Calculations on NiCoP2O7 [C2, no. 5] with r2SCAN+U yield an incompressibility of 147 GPa.